* AgAu₃Sn₂Ti₂Te₈ (C2): DFT-r2SCAN density 6.469 g/cm3, avg. NN distance r_NN 2.697 Å, lattice constant a 9.653 Å, cell length b 12.24 Å, c lattice constant 8.919 Å, β angle of the conventional unit cell 90.19 °
* V₁₂As₃P (Fm-3): DFT-r2SCAN density 7.003 g/cm3, avg. NN distance r_NN 2.390 Å, lattice constant a 9.369 Å, mean separation ⟨d⟩ between phosphorus and its 12 closest neighbors 2.585 Å, mean separation ⟨d⟩ between arsenic and its 12 closest neighbors 2.630 Å